Calculated properties

amorphous HfO$_2$ surface bearing 6.7 OH groups per nm², reaction MoOCl4 → MoOCl4* (in which the surface's O-H bond parts), cell footprint 1.19 nm² by optB88-vdW//r²SCAN+rVV10 (remark: r2SCAN+rVV10 missed its lab check on barriers; a structure isn't fully relaxed; includes a rearrangement of the surface; its electronic state is in doubt; one patch of a glass that a learned potential made; other bonds change too) → activation barrier relative to the adsorbed state 1.69 eV